Formula, Space group, Case, Functional, Surface energy γ [J/m²]
Sc-Ag-Al compound Sc3Ag4Al4, Immm, (103) surface, DFT-LDA, 1.4
terbium gallium oxide Tb3GaO6, Cmc21, (131) surface, r2SCAN meta-GGA, 1.4
scandium iron boride Sc3Fe7B2, R-3m, (0001) surface, r2SCAN meta-GGA, 2.4
CuAlTeS(110) surface, Cc, -, r2SCAN+rVV10, 0.6